## hexagonal CuIr in P-6m2, (11-20) surface, 8.0 Å film
GGA-PBEsol results
average nearest-neighbor distance: 2.525 Å
distance between the top and bottom atomic planes of the slab: 6.414 Å
minimum distance between any two atoms: 2.510 Å

## ZrPtGe2 in Pmn21, (100) surface, 6.1 Å film
GGA-PBEsol results
average nearest-neighbor distance: 2.629 Å
distance between the top and bottom atomic planes of the slab: 4.491 Å
minimum distance between any two atoms: 2.529 Å

## orthorhombic Sn2NiPt in Pnnm, (010) surface, 3.5 Å film
GGA-PBE results
average nearest-neighbor distance: 2.595 Å
distance between the top and bottom atomic planes of the slab: 1.798 Å
minimum distance between any two atoms: 2.581 Å

## tetragonal Al3Rh in P4/mmm, (110) surface, 10.1 Å film
GGA-PBEsol results
average nearest-neighbor distance: 2.602 Å
distance between the top and bottom atomic planes of the slab: 8.181 Å
minimum distance between any two atoms: 2.507 Å

## rhombohedral Zn5Se2Te3 in R3m, (11-20) surface, 4.2 Å film
GGA-PBEsol results
average nearest-neighbor distance: 2.466 Å
distance between the top and bottom atomic planes of the slab: 2.777 Å
minimum distance between any two atoms: 2.365 Å

## C54 TiSi2 in Fddd, (001) surface, 12.7 Å film
GGA-PBEsol results
average nearest-neighbor distance: 2.507 Å
distance between the top and bottom atomic planes of the slab: 10.65 Å
minimum distance between any two atoms: 2.487 Å

## Sb3GaSe2S2Te2, sheet
GGA-PBEsol results
average nearest-neighbor distance: 2.675 Å
thickness t measured between outermost atomic centres: 6.624 Å
a-axis lattice constant: 3.942 Å
cell length b: 7.077 Å
mean nearest-neighbour (NN) distance of selenium for a coordination number of 3: 2.767 Å
mean nearest-neighbour (NN) distance of sulfur for a coordination number of 3: 2.678 Å

## hexagonal Co2NiSiGe in P-6m2, (11-20) surface, 7.6 Å film
GGA-PBE results
average nearest-neighbor distance: 2.317 Å
distance between the top and bottom atomic planes of the slab: 6.230 Å
minimum distance between any two atoms: 2.178 Å

## trigonal Sn2AuPd2 in P3m1, (11-20) surface, 4.4 Å film
GGA-PBEsol results
average nearest-neighbor distance: 2.719 Å
distance between the top and bottom atomic planes of the slab: 2.555 Å
minimum distance between any two atoms: 2.694 Å

## 3R-Ta2CS2, nanosheet, 1 layer
PBE+D3(BJ) results
average nearest-neighbor distance: 2.329 Å
thickness t measured between outermost atomic centres: 5.627 Å
a-axis lattice constant: 3.259 Å

## layered CoLiO2 in R-3m, (11-20) surface, 7.1 Å film
GGA-PBE results
average nearest-neighbor distance: 1.917 Å
distance between the top and bottom atomic planes of the slab: 5.543 Å
minimum distance between any two atoms: 1.866 Å

## orthorhombic CdAu2NaGe2 in Imm2, (100) surface, 6.4 Å film
GGA-PBE results
average nearest-neighbor distance: 2.689 Å
distance between the top and bottom atomic planes of the slab: 4.977 Å
minimum distance between any two atoms: 2.545 Å

## orthorhombic FeMgF4 in Cmmm, (010) surface, 13.7 Å film
GGA-PBEsol results
average nearest-neighbor distance: 1.981 Å
distance between the top and bottom atomic planes of the slab: 13.20 Å
minimum distance between any two atoms: 1.907 Å

## rhombohedral AlInN2 in R-3m, (11-20) surface, 7.7 Å film
GGA-PBEsol results
average nearest-neighbor distance: 2.047 Å
distance between the top and bottom atomic planes of the slab: 6.469 Å
minimum distance between any two atoms: 1.919 Å

## rhombohedral AlY3N4 in R-3m, (11-20) surface, 8.3 Å film
GGA-PBEsol results
average nearest-neighbor distance: 2.168 Å
distance between the top and bottom atomic planes of the slab: 6.826 Å
minimum distance between any two atoms: 1.921 Å

## rhombohedral GeSiO3 in R-3, nanosheet, 1 layer
rev-vdW-DF2 results
average nearest-neighbor distance: 1.827 Å
thickness t measured between outermost atomic centres: 4.077 Å
a-axis lattice constant: 4.662 Å

## MnP-type ZrTe in Pnma, (100) surface, 3.7 Å film
GGA-PBE results
average nearest-neighbor distance: 2.898 Å
distance between the top and bottom atomic planes of the slab: 3.430 Å
minimum distance between any two atoms: 2.898 Å

## orthorhombic Ga2InP2As in Imm2, (100) surface, 8.1 Å film
GGA-PBE results
average nearest-neighbor distance: 2.416 Å
distance between the top and bottom atomic planes of the slab: 6.812 Å
minimum distance between any two atoms: 2.348 Å

## monoclinic SnGe2N4 in P21/m
GGA-PBEsol results
average nearest-neighbor distance: 1.866 Å
a-axis lattice constant: 8.269 Å
cell length b: 3.190 Å
cell length c: 8.338 Å
lattice angle β of the conventional cell: 119.0 °
mean nearest-neighbour (NN) distance of tin for a coordination number of 4: 2.018 Å

## C54 TiGe2 in Fddd, (010) surface, 6.4 Å film
GGA-PBEsol results
average nearest-neighbor distance: 2.591 Å
distance between the top and bottom atomic planes of the slab: 5.423 Å
minimum distance between any two atoms: 2.532 Å

## monoclinic BiLuLi2S4 in C2/m, (010) surface, 3.8 Å film
GGA-PBEsol results
average nearest-neighbor distance: 2.423 Å
distance between the top and bottom atomic planes of the slab: 2.382 Å
minimum distance between any two atoms: 2.388 Å

## FeAs2 in Pnnm, (010) surface, 14.7 Å film
DFT-LDA results
remark: doubtful
average nearest-neighbor distance: 2.293 Å
distance between the top and bottom atomic planes of the slab: 13.52 Å
minimum distance between any two atoms: 2.209 Å

## MnNi2Si in Fm-3m, (110) surface, 8.1 Å film
GGA-PBE results
average nearest-neighbor distance: 2.418 Å
distance between the top and bottom atomic planes of the slab: 6.476 Å
minimum distance between any two atoms: 2.388 Å

## delta-Al3Ni2 in P-3m1, (0001) surface, 4.9 Å film
GGA-PBE results
average nearest-neighbor distance: 2.438 Å
distance between the top and bottom atomic planes of the slab: 3.268 Å
minimum distance between any two atoms: 2.432 Å